We ran LAK on r2SCAN geometries on an O atom (bonded to 3 In and 1 Ga at 2.01 to 2.35 Å) in amorphous InGaZnO4 (cooled at 3 K/ps) (defect-free, quenched sample 5) (remark: such values missed their lab check; a learned potential made the glass) and found that its C_Q(¹⁷O) is -2.10 MHz.